transition-state theory on rev-vdW-DF2//r2SCAN+rVV10 gives the reaction O-H* + TiCl4 → O-TiCl3* + HCl at a full inhibitor layer of acetic acid (bound by AcOH + OH* → C2H3O2* + H2O; 3.4 per nm²), less one molecule per cell, on non-crystalline SiO₂ with 4.1 surface OH groups per square nanometer (surface cell area 1.45 nm², p = 10 Pa) (remark: not checked against measurements; one patch of a glass that a learned potential made; the slab has a lower form; with estimated vibrations) an Arrhenius Ea of the reaction from the adsorbed state at 250 °C of 0.90 eV, a log10(k/s⁻¹) from the adsorbed state at 250 °C of 4.4, a log10 of the back-reaction rate constant in s⁻¹ at 250 °C of 6.7, an Arrhenius activation energy for desorption of the gaseous product at 250 °C of 0.36 eV, a lg(k_des/s⁻¹) for gaseous product desorption, T = 250 °C of 11.7 and a log10 of the fraction of impinging molecules that react at 250 °C of -5.9. transition-state theory on optB88-vdW//r2SCAN+rVV10 gives the reaction MoO2Br* + H2 → MoHO2* + HBr on surface product of MoO₂Br₂ + N-H* → N-MoO₂Br* + HBr on a-Si₃N₄ with 4.3 NH₂ and 4.3 NH sites per square nanometer (surface cell area 1.16 nm², p = 10 Pa) (remark: not checked against measurements; its edge-sharing tetrahedra may be unusually reactive; one patch of a glass that a learned potential made; the precursor's own reaction is doubtful; the slab has a lower form) an Arrhenius Ea of the reaction from the adsorbed state at 250 °C of 1.25 eV, a log10(k/s⁻¹) from the adsorbed state at 250 °C of -2.1 and a log10 of the fraction of impinging molecules that react at 250 °C of -14.6.